Calculated properties

Formula & Symmetry & Case & Functional & Remark & Result \\
\hline
C$_{18}$H$_{10}$Cl$_2$O$_2$S$_2$ & P-1 & -1.5% uniaxial strain along [100] & r2SCAN & - & electron effective mass 6.61 m_e \\
Hf$_3$TaS$_2$Te$_5$Se & Pm & - & HSE06+D3(BJ) & - & density of states within about 0.4 eV of the Fermi level 0.289 states/eV per atom \\
BaSr$_2$GaO$_4$F & I4/mcm & - & PBEsol & doubtful & hole mass (harmonic mean over directions) 2.219 m_e \\
C9H5N & P-1 & +1.5% biaxial strain in the (001) plane, other dimensions held & r2SCANh & doubtful: a control may not isolate what it is meant to, or may not be quite as described & calculated band gap 3.69 eV \\